First-principles data

formula, symmetry, system, functional, result, expt.
tetragonal lithium silver vanadium oxide (LiAg₂VO₄), #139, -, r²SCAN, density 4.95 g/cm³; energy above competing phases 155 meV/atom; cohesive energy 4.46 eV/atom; states at Fermi level 0.12 per eV per atom, -
monoclinic europium yttrium selenide (Eu₂Y₂Se₅), #15, -, r²SCAN, density 5.50 g/cm³; energy above competing phases 17 meV/atom; cohesive energy 5.06 eV/atom; states at Fermi level 0.16 per eV per atom, -
rhombohedral iron aluminum carbide (Fe₃AlC), #166, -, r²SCAN, formation energy -0.03 eV/atom, -
orthorhombic Be1 N1 O1 Sc1, #29, -, "r2SCAN, from the elastic constants", longitudinal sound speed of a polycrystal 9.87 km/s; shear sound speed of a polycrystal 5.76 km/s; Debye temperature from the elastic constants 895 K, -
alpha-trigermanium tetranitride, -, -, HSE06, calculated least direct gap 3.85 eV, -
monoclinic calcium lanthanum manganese oxide (Ca₅La₂Mn₈O₂₄), #6, -, r2SCAN+U, largest atomic moment 2.50 μB; magnetisation 0.00 T; lead of parallel spins over the best other order -27.7 meV per magnetic atom, -
orthorhombic ordered LuFe₂Ge₀.₅Si₀.₅C, #51, -, PBEsol+DMFT at 600 K with a fixed double counting, "magnetic ions' share of the states at the poorer edge of the gap by DMFT, taken as 0 if there is no gap or a wide band sets it 0.00 %", -
orthorhombic calcium titanium oxide (Ca₃TiO₅), #62, -, r²SCAN, magnetic moment 0.00 μB/atom, -
TlGeSe3, Pbca, -, r²SCAN, volume 30.9 Å³/atom, -
tetragonal iron molybdenum fluoride (FeMoF₆), #91, -, r2SCAN+U, density 2.88 g/cm³; energy above competing phases 34 meV/atom, -
Zn6Mn2As2Te5, I-4m2, -, r2SCAN+rVV10, magnetic moment 0.00 μB/atom, -
trigonal ruthenium carbide (Ru₇C), #156, -, r²SCAN, volume 12.5 Å³/atom, -
monoclinic lithium tetraiodoindate (133̄), #14, -, r2SCAN+rVV10, surface energy 0.14 J/m2, -
CoTi2Te5, P3m1, -, r2SCAN+rVV10, calculated band gap 0.00 eV, -
SrPd2Ge2, I4/mmm, -, r²SCAN, density 7.44 g/cm³; cohesive energy 4.28 eV/atom; states at Fermi level 0.533 per eV per atom, -
S, Pnnm, (111) surface, r2SCAN+rVV10, surface energy 0.14 J/m2, -
rhombohedral intermetallic Hf₂Mn₃Co, #166, -, r²SCAN, gain of a spin spiral over the lowest collinear order 0.0 meV per magnetic atom; twist of the spin spiral 0 ° per nm; angle from collinear of the spiral's nearest spins that turn 0.00 °; share of a twist's cost that competing couplings take away 10 %, -
orthorhombic intermetallic ReFe₄, #69, -, r²SCAN, magnetic moment 0.00 μB/atom, -
Ni2Pd3, P4/nmm, (103) surface, r²SCAN, surface energy 1.73 J/m2, -
tetragonal thallium tin telluride (Tl₄SnTe₃), #140, -, r2SCAN+rVV10, density 8.63 g/cm³; energy above competing phases 5 meV/atom; cohesive energy 2.88 eV/atom, "density = 8.53 g/cm³ (tetragonal, directly measured)"
GdSc3O6, Pc, -, r²SCAN, formation energy -3.79 eV/atom, -
Rh3V2O10, P21/c, -, r2SCAN+rVV10, density 4.99 g/cm³; energy above competing phases 110 meV/atom; cohesive energy 5.33 eV/atom; states at Fermi level 0.05 per eV per atom, -
trigonal intermetallic Ni₂Pd₂Au, #164, -, r²SCAN, formation energy 0.08 eV/atom, -
monoclinic strontium tantalum sulfide (SrTa₂S₆), #14, spin-restricted, r²SCAN, density 4.95 g/cm³; cohesive energy 5.34 eV/atom, -